{"formula": "amorphous InGaZnO_x (In/Ga/Zn molar ratio 5/1/3)", "case": "In atom (bonded to 6 O; 3.18 Å from the defect) at an O vacancy (charge 0; the missing O was bonded to 2 In and 1 Zn; nearest metals In at 1.4 Å, In at 2.1 Å, Zn at 2.2 Å, In at 3.2 Å and Zn at 3.3 Å)", "xc": "DFT-r2SCAN", "remark": "such values missed their lab check, which had only other elements; a learned potential made the glass", "¹¹⁵In quadrupolar coupling constant C_Q [MHz]": -87, "asymmetry parameter of the nuclear quadrupole interaction": 0.78}
{"formula": "clean Si(001)-2×1", "case": "reaction PH3(g) → PH2* + H* (dissociative adsorption; PH2 goes to the Si atom and H to the Ga atom) at the two atoms of one dimer (bare Si and bare Ga), 2.36 nm² cell", "xc": "r²SCAN+rVV10", "change in the transition-state energy on including ZPE, versus separated reactants [eV]": -0.04, "change in zero-point energy from the separated reactants to the product [eV]": 0.02}
{"formula": "dissociation of adsorbed MoO2N into adsorbed MoON and O on Mo/N-terminated β-Mo2N(001)", "xc": "harmonic transition-state theory on rev-vdW-DF2", "remark": "this method missed its lab check on barriers", "lg(k_fwd/s⁻¹) at 200 °C": 1.3, "lg(k_fwd/s⁻¹) at 300 °C": 3.3, "lg(k_fwd/s⁻¹) at 400 °C": 4.8, "log10 of the reverse rate coefficient in s⁻¹ per surface site at 300 °C, for unit coverages of the reacting species": 9.6}
{"formula": "tetragonal (P42/nmc) ZrO2 co-doped with Al on 6.25% and Ga on 6.25% of the cation sites, with compensating vacancies on 3.12% of the O sites", "case": "0 GPa, Zr28Al2Ga2O62 quasirandom supercell, single configuration", "xc": "DFT-r2SCAN", "remark": "the same calculation in r2SCAN+rVV10 missed its lab check; the tetragonal cell is distorted, and is tetragonal only on average", "average clamped static dielectric constant": 29.9, "lowest eigenvalue of the clamped static dielectric tensor": 20.8, "intermediate principal static dielectric constant (strain-clamped)": 32.4, "largest eigenvalue of the static dielectric tensor at fixed strain": 36.6}
{"formula": "ruthenium interstitial in amorphous La2Si2O7", "case": "total cell charge 0, mean over cells of the lowest-energy site", "xc": "DFT-r2SCAN", "remark": "not checked against measurements; a learned potential made the glass", "formation energy with μ_Ru = E(bulk Ru) [eV]": 3.36, "solution energy relative to a free ruthenium atom [eV]": -2.91}
{"formula": "YCd3", "sg": "#225", "xc": "PBEsol + Boltzmann transport with electron-phonon scattering", "remark": "the same calculation in r2SCAN missed its lab check", "electron-phonon resistivity ρe-ph at T = 295 K [μΩ-cm]": 13.9, "electron mean free path at 295 K, ρλ/ρph [nm]": 10.8}
{"formula": "surface reaction CH3NH2_ads → CH3NH_ads + H_ads on single-crystal Ir(111)", "xc": "optB88-vdW//rev-vdW-DF2", "remark": "not checked against measurements", "surface reaction energy ΔE, each adsorbate in its own cell [eV]": 0.32}
{"formula": "wurtzite Al0.67Sc0.33N with Ca on 2.08% of the cation sites and Ti on 2.08% of the cation sites", "case": "stress-free, one quasi-random Al30Sc16TiCaN48 cell", "xc": "r²SCAN+rVV10", "ε⊥^S (static, E ⊥ c)": 9.69, "static dielectric constant along c at fixed strain": 13.45}
{"formula": "face-centered cubic Co", "case": "substitutional Ni atom", "xc": "RPBE", "remark": "this method missed its lab check", "isotropic elastic dipole (positive for lattice expansion) [eV]": -0.1}
{"formula": "electron-induced dipolar dissociation of gaseous YCl3 into Cl⁻ and YCl2⁺", "xc": "ωB97M-V//ωB97X-D3(BJ)", "remark": "not checked against measurements", "thermochemical threshold at 0 K [eV]": 8.32}
{"formula": "gaseous Cu(acac)(C2H4)⁺", "case": "doublet, cation of: (acetylacetonato)(ethylene)copper", "xc": "ωB97X-D3(BJ)", "ZPE correction [eV]": 4.498}
{"formula": "pristine W(110)", "case": "ordered monolayer of the thiol C6H5F9S (R-SH → RS* + ½ H2, R = 1H,1H,2H,2H-perfluorohexyl), 1-molecule cell, 2.36 molecules/nm²", "xc": "optB88-vdW on rev-vdW-DF2 geometries", "remark": "not checked against measurements", "per-molecule reaction energy ΔEr (from the uncoated surface and gaseous reactant, ΔEr < 0 favorable) [eV]": -2.99}
{"formula": "rearranged form of bare C54-TiSi2(001), after adsorbing 7.7 Cl per nm²", "case": "removal of one surface atom as SiCl4(g), 1.57 nm² cell", "xc": "rev-vdW-DF2//r²SCAN+rVV10", "remark": "not checked against measurements; a rebuilt layer, which a real surface needn't reach; an upper bound", "lowest removal energy found among the sites, with any ligands supplied by the surface [eV]": 2.70}
{"formula": "amorphous In2O3", "case": "O atom (neighbours In at 2.06 Å (which has 5 O), In at 2.26 Å (6 O), In at 2.33 Å (6 O), In at 2.37 Å (6 O)), defect-free, quenched sample 3", "xc": "r²SCAN ΔSCF", "remark": "not checked against measurements; a learned potential made the glass", "O 1s XPS binding energy shift vs. the mean over O atoms in the defect-free film [eV]": -0.01}
{"formula": "the gas-phase reaction C6H5NH2 + cyclo[OSiH2OSiH2OSiH2] → C6H5NHSiH2OSiH2OSiH2OH", "case": "second reactant: a molecular model of a siloxane ring of three Si; surface modeled: silica", "xc": "PW6B95-D3(BJ)//ωB97X-D3(BJ)", "remark": "not checked against measurements", "activation enthalpy at 298 K relative to the separated reactants on the singlet surface [kJ/mol]": 119.6}
{"formula": "surface reaction RhCl(PF3)2* + Zn* ⟶ Rh(PF3)2* + ZnCl* on the Rh(111) slab", "xc": "r²SCAN+rVV10//rev-vdW-DF2", "remark": "the same calculation in rev-vdW-DF2 missed its lab check; the saddle is only one stage's, and another may be higher; DFT didn't follow the whole path; the slab's lower magnetic state isn't used; the top lies below the separated reactants or products", "barrier height from the separately adsorbed reactants [eV]": 0.19}
{"formula": "gas-phase dissociative ionization e⁻ + SiMe3(iPr) → SiMe2(iPr)⁺ + CH3 + 2 e⁻", "xc": "B2GP-PLYP-D3(BJ)//ωB97X-D3(BJ)", "remark": "not checked against measurements", "thermochemical threshold at 0 K [eV]": 9.90}
{"formula": "OH-terminated α-cristobalite SiO2(101) (4.9 single silanols/nm²)", "case": "etch step (*CH2)2(*O)SiF + CH3F(g) → (*CH2)(*O)SiF2 + *CH2(CH3) (CH3F breaking the Si-C back bond; CH2 in place of two of the site's O neighbours), 1.63 nm² supercell", "xc": "r²SCAN+rVV10", "Bader charge of the reacting Si atom at the transition state [e]": 3.21, "Bader charge of the reacting F atom at the transition state [e]": -0.81}
{"formula": "amorphous InGaZnO4 bearing 6.9 OH groups per square nanometer", "case": "C atom (bonded to H and 2 C, and to In of the surface) of intact adsorbed MgCp2, adsorption density 0.86 nm⁻²", "xc": "HSE06 ΔSCF on r²SCAN+rVV10 geometries", "remark": "not checked against measurements; one small patch, and a learned potential made the glass; the surface is metastable, as it has a lower form; partly dissociated, with a bond stretched by over 18%; a bond of the surface opens", "chemical shift of the C 1s binding energy against C with H, 2 C and Mg neighbours in magnesocene vapour [eV]": -0.93}
{"formula": "monoclinic P21/c HfO2 doped with 6.25% Ti on the cation sites", "case": "in-plane lattice fixed to the polar phase's (111) plane at +1% biaxial strain, most stable orientation of this phase, one Hf30Ti2O64 special quasirandom structure", "xc": "DFT-r2SCAN", "remark": "not checked against measurements; the monoclinic phase is strongly distorted", "pseudocubic short-axis length [Å]": 5.051, "bpc (apc ≤ bpc ≤ cpc) [Å]": 5.169, "pseudocubic long-axis length [Å]": 5.429}
{"formula": "TaSi2", "sg": "P6222", "case": "off-center B on Ta's site", "xc": "RPBE", "remark": "not checked against measurements", "formation energy above that of the most favorable B site, at the Ta-rich extreme where the formation energy of a native defect falls to zero [eV]": 5.22, "formation energy above that of the most favorable B site, at the Si-rich extreme where the formation energy of a native defect falls to zero [eV]": 0.16, "E_f − E_f,min for B sites at mid-range chemical potentials [eV]": 2.40}
{"formula": "magnesium atom replacing tin in a free-standing 1T-SnS2 monolayer", "xc": "rev-vdW-DF2", "remark": "a lower bound, as the guest's own compounds aren't counted; not checked against measurements", "neutral defect formation energy under Sn-rich conditions, with μ_Mg referenced to hcp Mg [eV]": -0.22, "neutral defect formation energy under S-rich conditions, with μ_Mg referenced to hcp Mg [eV]": -1.33}
{"formula": "dissociative (e,2e) reaction of gas-phase NbH3 leading to neutral NbH2 and the H⁺ ion", "xc": "ωB97M-V//ωB97X-D3(BJ)", "remark": "not checked against measurements; a structure keeps a stray imaginary mode", "thermochemical threshold at 0 K [eV]": 16.23}
{"formula": "amorphous InGaZnO_x (In/Ga/Zn molar ratio 1/3/2)", "case": "O atom (bonded to 2 Ga and 1 Zn; 3.05 Å from the defect) at interstitial H (charge -1; as H on metal; nearest metals In at 1.8 Å, Ga at 2.7 Å, Ga at 2.7 Å, Zn at 2.8 Å and Zn at 2.9 Å)", "xc": "HSE06 on r²SCAN geometries", "remark": "such values missed their lab check; a learned potential made the glass; usually not the lowest form at this charge", "¹⁷O NMR quadrupolar coupling parameter C_Q [MHz]": 4.48}